Within an optimally tuned hybrid (PBE-based, with a spin-orbit correction), monoclinic lanthanum tantalate (P2$_{1}$/c, monoclinic) is found to have a computed E$_{g}$^dir − E$_{g}$ (optimally tuned hybrid) of 0.10 eV.
PbLuCuSe$_{2}$S (Cmcm, orthorhombic) was studied in an optimally tuned hybrid (PBE-based, with a spin-orbit correction), where its computed E$_{g}$^dir − E$_{g}$ (optimally tuned hybrid) equals 0.32 eV.
Within an optimally tuned hybrid (PBE-based, with a spin-orbit correction), ZnInAlS$_{4}$ (I$\bar{4}$, tetragonal) is found to have a computed E$_{g}$^dir − E$_{g}$ (optimally tuned hybrid) of 0.00 eV.
Within an optimally tuned hybrid (PBE-based, with a spin-orbit correction), MgBAsO$_{4}$ (Pnma, orthorhombic) is found to have a computed E$_{g}$^dir − E$_{g}$ (optimally tuned hybrid) of 0.14 eV.